Sb(0001) (R3̄m) grown on Ta₂C(0001) (P3̄m1)
functional: r2SCAN+rVV10
work of separation: 2.06 J/m²
shortest distance across: 2.72 Å
contact potential: -0.972 eV